With r2SCAN, we obtain for rhombohedral Ag7ZnF12 in R-3 a states at the Fermi level of 0.29 per eV per atom.
With r²SCAN+rVV10, we obtain for Fr4FeGa3S8 in P1 an energy above hull of 24 meV/atom, a density of 4.71 g/cm³ and a formation energy with spin-orbit coupling of -1.164 eV/atom.